Simulation summary

Q: What does r2SCAN meta-GGA give for an O atom (bonded to 1 In and 2 Ga; 3.79 Å from the defect) at interstitial H (charge -1; as H on metal; nearest metals Zn at 1.7 Å, In at 2.2 Å, In at 2.2 Å, Ga at 2.9 Å and In at 3.3 Å) in a-InGaZnO4 (low density, 4.75 g/cc) (remark: not checked against measurements; a learned potential made the glass; usually not the lowest form at this charge; includes a lasting rearrangement of the glass; without the cell's charged background, about 0.2 eV higher per unit of positive charge; with the core hole its sign may differ)?
A: The initial-state O 1s core-level binding energy shift relative to the O average in the defect-free film is -0.13 eV and the initial-state chemical shift of the O 1s XPS binding energy from the same atom's defect-free value is -0.07 eV.